Simulation summary

We ran PBE on PtCrO2 (space group C2/m, #12) and found that its volume is 11.3 Å³ per atom.